crystal & case & method & remark & result \\
\hline
amorphous InGaZnO4 (cooled at 3 K/ps) & O atom (bonded to 2 Ga and 1 Zn; 3.78 Å from the defect) at an O vacancy (charge +2; the missing O was bonded to 1 In, 1 Ga and 2 Zn; nearest metals Ga at 1.9 Å, In at 2.1 Å, Zn at 2.5 Å, Zn at 2.5 Å and In at 3.7 Å) & HSE06 on r2SCAN geometries & such values missed their lab check; a learned potential made the glass & ¹⁷O quadrupole coupling C_Q (eQV_zz/h) 5.68 MHz \\
a-SiO2 with 4.1 OH/nm² & etch step (*O)2SiF(OH) + HF(g) + HF(g) → (*O)SiF2(OH) + *OH + HF(g) (HF breaking the Si-O back bond, with a second HF as the proton's relay), Si site with initial d(Si–F) = 1.59 Å and d(Si–O) = 1.59, 1.61, 1.63 Å, 1.45 nm² supercell & ωB97M-V//r2SCAN+rVV10 with a CCSD(T) cluster correction & r2SCAN+rVV10 missed its lab check on barriers; a better way to the gas may need less; one patch of a glass that a learned potential made; one site of one small amorphous model; the reference surface relaxed to a lower form; the surface is metastable, as it has a lower form & overall barrier including desorption (largest rise from any state to a later one) 1.08 eV \\